First-principles data

Compound	Space group	System	Method	Remark	Result	experiment
ScZr2Rh4Zn	R-3m, #166	Au-for-Zn substitution, on 1 of 4 sublattice sites	DFT-HSE06	-	DOS within ~0.4 eV of E_F 0.387 states/eV per atom	-
MgScRhZn	F-43m, #216	-	DFT-r2SCAN	-	DOS within ~0.4 eV of E_F 0.574 states/eV per atom	-
Y2Pd6B	Fm-3m	neutral Y vacancy, 36-atom cell	DFT-PBEsol	-	DOS within ~0.4 eV of E_F 0.390 states/eV per atom	-
Nb8FeS9	R3m	close pair	DFT-r2SCAN	doubtful: the cells may be in different spin or electronic states, so their differences needn't come from the stated change	defect pairing energy (negative when pairing is favourable) -0.765 eV	-
orthorhombic BeSiN2	Pna21	Ru substituting for Si, 1 in 16	DFT-r2SCAN	-	calculated electronic gap between occupied and empty levels 1.627 eV	-
Ba3AlO5	I4/mcm, #140	Rb-for-Ba substitution (10-fold site), on 1 of 24 sublattice sites	DFT-r2SCAN	-	substitution energy E_sub 4.69 eV	-
ZrRu2Si2	I4/mmm	-	DFT-PBEsol	-	DOS within ~0.4 eV of E_F 0.465 states/eV per atom	-
WOF3	Cmcm, #63	isolated sheet, 1-layer	DFT-HSE06	-	DOS within ~0.2 eV of E_F 0.458 states/eV per atom	-
CoMg8	P-62m	-	DFT-PBEsol	-	enthalpy of formation 0.08 eV/atom	-
MgCN2	I-42d	-	DFT-PBEsol	doubtful	hole effective mass (harmonic mean over directions) 3.819 m_e	-
Ca2Ir2Ni	Immm, #71	(100) face, film thickness 8.7 Å	DFT (LDA)	-	surface energy 1.95 J/m^2	-
Pd2Au7	P-31m	-	DFT-PBEsol	-	enthalpy of formation -0.04 eV/atom	-
CoNi3	Imm2, #44	(100) face, film thickness 6.1 Å	DFT-PBEsol	-	average nearest-neighbor distance ⟨d_NN⟩ 2.360 Å; slab thickness d between the centres of the outermost atoms 4.712 Å; separation of the closest pair of atoms 2.323 Å	-
Y6Pd4MgGa	I4/mmm	-	DFT-r2SCAN	-	volume 22.6 Å³/atom	-
Y8Sb3PTe4	R-3m	Bi substituting for Sb, 1 in 6	DFT-PBEsol	-	DOS within ~0.4 eV of E_F 0.391 states/eV per atom	-
Sc2Co3Cu4	Fmmm	-	DFT-r2SCAN	-	DOS within ~0.4 eV of E_F 0.539 states/eV per atom; near-E_F spin polarization -24.69 %; largest local magnetic moment (spin contribution) 1.561 Bohr magnetons	-
Ir2CoZn	I-4m2, #119	(100) face, film thickness 5.5 Å	DFT-HSE06	-	net magnetization 0.69 Bohr magnetons per atom	-
ordered LaAs0.4P0.4Sb0.2	C2/m, #12	-	TASK	doubtful: so small a gap may close between the k-points	calculated E_g 0.10 eV	-
β-tricalcium dinitride	-	(10-10) face, film thickness 7.1 Å	DFT-r2SCAN	doubtful: the gap is so narrow that the bands may be crossed or inverted	calculated E_g 0.11 eV	bulk Ca3N2 (α, anti-bixbyite, Ia-3): band gap = 1.55 eV
Cs2K2CdP2	R-3m, #166	-	rev-vdW-DF2	-	calculated max. energy gap near E_F 0.566 eV; calculated electronic gap between occupied and empty levels 0.566 eV	-
YRhAl4Ge2	R-3m, #166	(11-20) face, film thickness 10.2 Å	DFT-HSE06	doubtful: it includes the strain energy of another functional's geometry	surface energy 1.35 J/m^2	-
IrAl3	P63/mmc, #194	-	DFT-HSE06	-	DOS within ~0.2 eV of E_F 0.184 states/eV per atom	-
AgBSe2	I-42d, #122	(110) face, film thickness 4.0 Å	r²SCAN+D3(BJ)-ATM	-	ionization potential (IP) 6.15 eV	-
LaFeCoB2	I-4m2	neutral Fe-on-Co antisite, 25-atom cell	HISS	-	DOS within ~0.4 eV of E_F 0.324 states/eV per atom	-
Sr2TiO3F2	P4/nmm	(100) surface, 3.8 Å film	r²SCAN+D3(BJ)	-	conduction band minimum below the vacuum level 2.04 eV	-
Co4Ni5	I4/mmm, #139	(100) face, film thickness 3.7 Å	DFT (LDA)	doubtful: it includes the strain energy of another functional's geometry	surface energy 3.31 J/m^2	-
La8SnSb3Te4	R-3m	neutral La vacancy (next to 3 Sb and 3 Te), 32-atom cell, from the pure elements	DFT-r2SCAN	-	E_f 3.11 eV	-
MgInBi	F-43m, #216	neutral interstitial In, periodic cell with 24 atoms	DFT-r2SCAN	-	maximum host-atom displacement Δr_max 3.505 Å	-
ordered AlP0.4As0.6	Imm2, #44	-	DFT-r2SCAN	-	a 3.956 Å; unit cell dimension b 19.79 Å; unit-cell parameter c 5.589 Å; theoretical density 3.201 g cm⁻³; average nearest-neighbor distance ⟨d_NN⟩ 2.402 Å; average bond length from Al to its 4 closest atoms 2.422 Å	-
YRh2B2C	I4/mmm, #139	(100) face, film thickness 9.4 Å	DFT-PBEsol	-	DOS within ~0.2 eV of E_F 0.312 states/eV per atom	-
In3PAs2	Imm2, #44	(100) face, film thickness 4.3 Å	DFT-PBEsol	-	ionization potential (IP) 5.20 eV	-
ordered Mg0.4Cd0.6Se0.6Te0.4	R3m, #160	-	DFT-r2SCAN	-	enthalpy of formation -0.91 eV/atom	-